At the r2SCAN level, a zinc substitutional on copper in MgCuSb in Pnma, No. 62 (1-in-8 replacement) shows a cell length a of 7.365 Å, a cell parameter along the b axis of 4.269 Å, a unit-cell edge length c of 7.575 Å, a mean dopant-site bond length (CN = 9) of 2.843 Å and a volume change per atom of 1.646 %.
At the PBEsol level, a calcium substitutional on potassium in CsKIn2Pb2 in P4mm, No. 99 (1-in-4 replacement) (remark: doubtful) shows a DOS within ~0.4 eV of E_F of 0.228 states/eV per atom.
At the PBEsol level, a neutral vacant gallium site (site 6 of 7) in InGa7P5As3 in Pm, No. 6 (supercell of 32 atoms) shows a calculated maximum gap around the Fermi energy of 0.750 eV and a calculated HOMO-LUMO gap of 0.000 eV.
According to r2SCAN, Nb3VO10 in P1 has a ρ of 4.303 g cm⁻³, a ⟨d_NN⟩ of 1.803 Å, a cell length a of 5.476 Å, a cell parameter along the b axis of 5.477 Å, a unit-cell edge length c of 6.582 Å and an average distance from Nb to its 6 nearest neighbors of 2.013 Å.
At the MACE-MPA-0 (machine-learned potential) level, neutral antisite indium on the yttrium sublattice in YIn7 in Fm-3m, No. 225 (32-atom supercell, Y-rich conditions) shows an energy of formation of 2.29 eV.
At the HSE06 level, a neutral In vacancy (site 2 of 5) in In5Ga2As7 in R3m (42-atom cell) (remark: doubtful) shows a total spin magnetic moment of the cell of 1 μB.
According to r2SCAN, Au6CuSn12(11-20) in R-3, No. 148 (t_film = 12.1 Å) has a DOS within ~0.2 eV of E_F of 0.434 states/eV per atom.
According to PBEsol+DMFT, CrPd4Au4(100) in I4/mmm, No. 139 (t_film = 8.4 Å) (remark: not the ground state) has a max. long-lived d moment (PM state) of 4.455 μB and a maximum short-time (τ = 0) d-shell moment of 4.523 μB.
At the r2SCAN level, FePtCu3 in Cm, No. 8 shows a DOS within ~0.4 eV of E_F of 0.465 states/eV per atom, a spin polarisation in the vicinity of the Fermi level of -35.49 % and a highest spin moment of any atom of 2.995 μB.
At the r2SCAN level, TiCoAl2(11-20) in R-3m, No. 166 (t_film = 6.9 Å) shows a WF of 3.83 eV.
At the OFR2 level, HfZr2Rh3 in Immm shows a DOS within ~0.2 eV of E_F of 0.459 states/eV per atom.
According to HSE06, Mg2AgGaSe4 in I-42m has an elastic modulus C33 of 62.04 GPa, an elastic modulus C44 of 24.97 GPa, a Poisson's ratio (Voigt–Reuss–Hill average) of 0.342, a longitudinal acoustic velocity (polycrystalline average) of 4.154 km/s, a polycrystalline transverse sound velocity of 2.035 km/s and an elastic-constant Debye temperature T_D of 230.4 K.
According to SCAN+rVV10, KNaZnO2(110) in C2/c, No. 15 (t_film = 9.7 Å) has an E_vac − E_CBM of 1.19 eV.
According to r2SCAN, SrSc2Te4 in P21/m, No. 11 has a cell length a of 4.274 Å, a cell parameter along the b axis of 14.67 Å and a unit-cell edge length c of 7.288 Å.
According to PBEsol, a neutral vacant cesium site (18-fold site) in Cs2Ga3 in Fmmm, No. 69 (30-atom supercell, Cs-rich conditions) has an energy of formation of 0.38 eV.
At the PET-OMat-S (machine-learned potential) level, Ta8AgAu3 in P1, No. 1 shows a bulk modulus of 166 GPa.